Calculated properties

With PBEsol, we obtain for Hf-substituted perovskite SrZrO3 (6 Hf on Zr sites per 8 formula units) (one special quasirandom structure, stress-free) (remark: not checked against measurements) an energy relative to 0.25 perovskite SrZrO3 + 0.75 perovskite SrHfO3 of 0.5 meV per formula unit.